First-principles data

Calculations on interstitial Sc in diamond cubic Si (Fd-3m) (charge +1, spin 1, about C3v symmetry, nucleus: Si with 4 Si at 2.35 to 2.36 Å, 4.53 Å from the atom with the most spin, mean of 6 alike) with HSE06 hybrid DFT (remark: the ground state is unsure; the isotropic part lacks core polarization) yield an isotropic HFCC of ²⁹Si of -12.3 MHz and a ²⁹Si anisotropic HFCC A$_{aniso}$ (A∥ = A$_{iso}$ + 2A_aniso) of -0.18 MHz.